Simulation summary

Crystal & Symmetry & Case & Method & Remark & Result \\
\hline
GaAl5N6 & P3m1 & - & HSE06 & - & computed band-gap energy 4.83 eV \\
CsCl-type InLa & Pm$\bar{3}$m, #221 & - & r²SCAN & - & computed band-gap energy 0.00 eV \\
Ta$_{2}$MoN$_{3}$ & P$\bar{6}$, #174 & - & LAK & - & computed band-gap energy 0.00 eV \\
TaVO$_{5}$ & Pmm2, #25 & strained +3% in shear between [010] and [001] & r²SCAN & - & CBM effective mass 2.25 mₑ \\
WMo & R$\bar{3}$m, #166 & - & r²SCAN & - & atomic volume 16.3 Å³/atom \\
In$_{5}$Sc$_{3}$N$_{8}$ & Cmm2, #35 & - & PBEsol & - & CBM effective mass 0.20 mₑ \\
W$_{2}$TaReS$_{8}$ & P$\bar{6}$m2, #187 & - & HSE03 & - & largest single-site spin moment (m$_{max}$) 0.495 μB \\
NbMoCo$_{6}$ & P$\bar{6}$m2, #187 & - & PET-OMat-S (machine-learned potential) & - & wavenumber of the lowest-lying optical phonon at the Brillouin zone centre (negative if imaginary) 123.9 cm^-1 \\
Li$_{3}$ZnSn & R3m, #160 & +3.6% [0001] uniaxial strain, lateral dimensions fixed & PET-MAD-S 1.6 (machine-learned potential) & - & energy relative to the unstrained structure 5.409 meV atom⁻¹; uniaxial stress (tension positive) 2.707 GPa \\
Cu$_{2}$NiSn & Cmcm, #63 & - & PBEsol & - & computed band-gap energy 0.00 eV \\
FePtNi$_{2}$ & Pmm2, #25 & - & MACE-MPA-0 (machine-learned potential) & - & bulk modulus K 213 GPa \\
NaBiZr2O6 & P4/mmm & - & optB88-vdW & doubtful & hole effective mass (harmonic mean over directions) 1.733 mₑ \\
Fe$_{3}$Mn & Pm$\bar{3}$m, #221 & - & PBEsol & doubtful; without LO-TO splitting & top zone-centre optical mode 205 cm^-1 \\
Co$_{3}$NiSi$_{4}$ & P2$_{1}$, #4 & biaxially strained by +3% in the (100) plane & PBE & - & computed band-gap energy 0.00 eV \\
InGaPAs & P$\bar{4}$m2, #115 & biaxially strained by +0.75% in the (001) plane & PBEsol & - & cell length a 4.099 Å; c lattice constant 11.49 Å; D$_{calc}$ 4.995 g/cm3; average nearest-neighbor distance ⟨d$_{NN}$⟩ 2.474 Å; shortest bond length from Ga to its first coordination sphere 2.411 Å; maximum distance from Ga to its first-shell neighbors 2.470 Å \\
MoP (molybdenum phosphide) & I4$_{1}$md, #109 & in the unit cell of TaP & PBEsol & - & N(E) within ~0.2 eV of E$_{F}$ 0.655 states/eV per atom; mean Fermi speed 3.786 10⁵ m/s \\